{"formula": "BaHgZn2", "sg": "R3m", "xc": "GGA-PBEsol", "K0 [GPa]": 43}
{"formula": "Au3Zr", "sg": "Pmmn, No. 59", "xc": "SevenNet-0 (machine-learned potential)", "K0 [GPa]": 133}
{"formula": "NbIrSi", "sg": "P-62m", "xc": "MACE-MPA-0 (machine-learned potential)", "K0 [GPa]": 259}
{"formula": "Ga2Au3Ni3", "sg": "Pmmm, No. 47", "xc": "MACE-MPA-0 (machine-learned potential)", "K0 [GPa]": 143}
{"formula": "RhW5", "sg": "P4/mmm, No. 123", "case": "in the Cr5Rh lattice", "xc": "r²SCAN", "K0 [GPa]": 585}
{"formula": "Ga4BNP4", "sg": "R3m", "xc": "MACE-MPA-0 (machine-learned potential)", "K0 [GPa]": 85}
{"formula": "VNb2Si2", "sg": "P4/mbm, No. 127", "xc": "PET-OMat-S (machine-learned potential)", "K0 [GPa]": 188}
{"formula": "Al4Co3Pt", "sg": "P4/mmm, No. 123", "xc": "r²SCAN", "K0 [GPa]": 202}